First-principles data

| formula | system | theory | remark | result |
|---|---|---|---|---|
| wurtzite GaN | Mn–Cd complex (Mn_Ga–Cd_Ga), charge 0, spin 3/2, about Cs symmetry, nucleus: Ga with 4 N at 1.93 to 1.96 Å, 3.21 Å from the atom with the most spin, mean of 2 alike | HSE | - | e²qQ/h for ⁶⁹Ga 14.1 MHz; η_EFG 0.73; net spin within the atom's Voronoi cell 0.011 electrons; PAW-sphere s spin population of the atom 0.005 electrons; p contribution to the site's PAW-sphere spin magnetisation 0.009 electrons; d-projected spin magnetization within the atom's PAW sphere -0.001 electrons |
| ferroelectric orthorhombic HfO₂ | Ti–C complex (Ti_Hf–C_O), charge -1, spin 1/2, on the O site with 3 Hf at a mean 2.10 Å, about C1 symmetry, nucleus: Ti with 1 C at 1.89 Å and 6 O at 2.07 to 2.38 Å, part of the defect, 1.89 Å from the atom with the most spin | HSE | transition-metal guests' couplings missed their lab check; this charge is never the stable one; much of the isotropic part may be the PAW potential's error; the electron may be partly the host's own; the orbital term is left out, and may be large | ⁴⁷Ti isotropic hyperfine coupling constant 1.94 MHz |
| gaseous ScH2 | name: scandium dihydride | binary-encounter-Bethe (BEB) theory on G0W0 levels//ωB97X-D3(BJ) | not checked against measurements | electron-impact ionisation rate coefficient for Maxwellian electrons at kT = 2 eV 7.9e-16 m³/s; electron-impact ionisation rate coefficient for Maxwellian electrons at kT = 3 eV 4.1e-15 m³/s; electron-impact ionisation rate coefficient for Maxwellian electrons at kT = 5 eV 1.8e-14 m³/s; electron-impact ionisation rate coefficient for Maxwellian electrons at kT = 10 eV 6.4e-14 m³/s |
| pristine GaAs(110) | surface As atom (bonded to 3 Ga, and to Cl of the adsorbate; 0.4 Å below the adsorbate-free surface's top heavy atom) beside reacted Cl2 (split into Cl (on As) and Cl (on Ga)), areal coverage of 0.74 per square nanometer | r2SCAN ΔSCF on r2SCAN+rVV10 geometries | its lab check passed, but had no case like this; its calibration, in a metal, may not carry over; other products may be lower | As 3d5/2 core ionization energy (relative to the vacuum level of the surface with no adsorbate, calibrated using one experimental peak) 46.88 eV |